Calculated properties

rev-vdW-DF2 predicts that Ge2SeTe (Pmc2_1, no. 26) has a formation energy of -0.12 eV/atom.
HISS+SOC predicts that Rb2TeO2F4 (I4/m, no. 87) has a computed lowest direct bandgap of 6.433 eV.
HSE06 predicts that Pb substituting for In in GdInO3 (P63cm) (1 in 6) has a computed largest energy gap near the Fermi level of 1.275 eV, a computed highest occupied to lowest unoccupied eigenvalue gap of 0.727 eV, a net spin magnetization integrated over the cell of 41 Bohr magnetons and a largest atomic spin magnetic moment of 6.844 Bohr magnetons.
MS0 gives NaMn3O6 (C2/m, no. 12) a largest atomic spin magnetic moment of 2.456 Bohr magnetons.
HSE06 predicts that a neutral Ti vacancy (next to 2 Ag, 7 Cu and 3 Ti) in Ti3AgCu4 (Pmm2) (32-atom cell, from the pure elements) (remark: doubtful: it includes the strain energy of another functional's geometry) has a defect formation energy of 1.38 eV.
HSE06 gives a (100)-oriented Y2Ge3N4O3 surface (P-42_1m, no. 113) (11.7 Å film) an ionization potential (IP) of 6.07 eV.
r2SCAN predicts that the point defect V_Sc^{0} (site 2 of 4) in Sc3ZrO (Cm, no. 8) (30-atom cell, from the pure elements) has a defect formation energy of 2.27 eV.
PET-OMat-S (machine-learned potential) predicts that the point defect V_Sb^{0} in InGaAl2Sb4 (P-42m, no. 111) (32-atom cell, from the pure elements) has a defect formation energy of 0.47 eV.
BEEF-vdW predicts that a (110)-oriented Ti4Co5Ag surface (P4/mmm, no. 123) (8.4 Å film) has an average DOS within approximately ±0.2 eV of the Fermi level of 0.741 states/eV per atom.
r2SCAN gives a (001)-oriented PbO2 surface (C2/m, no. 12) (8.4 Å film) an electron affinity of 7.26 eV.
r2SCAN gives the point defect Te_As (next to 4 In) in In3Ga2As2Sb3 (R3m, no. 160) (1 in 8) (remark: doubtful) a ΔE_sub of 0.36 eV.
PBEsol gives a (110)-oriented VMn2As surface (Fm-3m, no. 225) (12.0 Å film) (remark: doubtful) a total magnetic moment per atom of 0.18 Bohr magnetons per atom.
r²SCAN+rVV10 gives Cs2RuCl6 (Fm-3m, no. 225) a largest atomic spin magnetic moment of 1.407 Bohr magnetons.
MS-PBEl gives a (100)-oriented NbAu surface (Cmme, no. 67) (7.2 Å film) (remark: doubtful: it includes the strain energy of another functional's geometry) a surface energy of 1.85 J m⁻².
r2SCAN predicts that Ti2CoCu (Fm-3m, no. 225) has an average DOS within approximately ±0.4 eV of the Fermi level of 1.085 states/eV per atom.
GAM predicts that a (10-10)-oriented Ti3MoRh2 surface (P-3m1, no. 164) (3.8 Å film) (remark: doubtful: it includes the strain energy of another functional's geometry) has a surface energy of 2.81 J m⁻².
PET-OMat-S (machine-learned potential) gives Ga4Al2PBi3Sb2 (P1, no. 1) an isotropic shear modulus μ (Hill approximation) of 25.03 GPa, an isotropic Young's modulus in the Voigt–Reuss–Hill (VRH) scheme of 62.87 GPa, a frequency of the highest optical mode at Γ in the computed cell of 305.1 cm^-1, an E_mix (ref. Ga4Al2PSb5 and Ga4Al2PBi5, both R3) of -3.351 meV/atom, a VRH Poisson's ratio of 0.256 and a longitudinal sound velocity v_l (polycrystalline) of 3.664 km/s.
PBEsol predicts that a (110)-oriented ZnIn8 surface (I4/mmm, no. 139) (14.0 Å film) (remark: doubtful) has an average DOS within approximately ±0.2 eV of the Fermi level of 0.391 states/eV per atom.
r2SCAN gives HfZrNi3 (Cmc2_1, no. 36) a formation energy of -0.39 eV/atom.
PET-OMat-S (machine-learned potential) predicts that Ru2RhCo5 (P3m1) has a bulk modulus of 189 GPa.
PBEsol predicts that the point defect V_Ag^{0} in PtAu4Ag (Cmc2_1, no. 36) (36-atom cell) has an average DOS within approximately ±0.4 eV of the Fermi level of 0.370 states/eV per atom.
LDA predicts that Ga2Te4S (C2/m, no. 12) has a formation energy of -0.17 eV/atom.
HSE06 gives CsAu3S2 (P-3m1, no. 164) a computed largest energy gap near the Fermi level of 2.860 eV and a computed highest occupied to lowest unoccupied eigenvalue gap of 2.860 eV.
r2SCAN gives a (001) surface slab of Sr3Rh4Zn2 (about 8 Å thick (on the ordered crystal's own axes), with Ir for the outermost Rh) (remark: doubtful) a workfunction of 2.86 eV.
MS-PBEl gives CsRbNa4Ag6P4 (P2/m, no. 10) (remark: doubtful: it includes the strain energy of another functional's geometry) a formation energy of -0.31 eV/atom.
optB88-vdW gives Hf2TiGe2 (P4/mbm, no. 127) an average DOS within approximately ±0.4 eV of the Fermi level of 0.798 states/eV per atom.
N12 gives the point defect V_O^{0} (2-fold site) in glaserite-type Rb3NaRu2O8 (42-atom cell) a net spin magnetization integrated over the cell of 12 Bohr magnetons and a largest atomic spin magnetic moment of 1.183 Bohr magnetons.
HISS predicts that the (100) surface of SrLa2Sn2 (P4/mbm) (4.5 Å film) has a workfunction of 2.58 eV.
HSE06+D3(BJ) gives Ta substituting for V in 1T-VTe2 (P-3m1) (1 in 9) (remark: doubtful) a net spin magnetization integrated over the cell of 13.35 Bohr magnetons.
PBEsol gives ZnCdSnGeAs4 (P1) an atomic volume of 25.1 Å³ per atom.
HSE06 predicts that a (100)-oriented FePtPdNi surface (I-4m2, no. 119) (3.8 Å film) has a workfunction of 4.73 eV.
HSE12s gives the (110) surface of W2IrPt (P4/mmm) (7.7 Å film) a workfunction of 4.71 eV.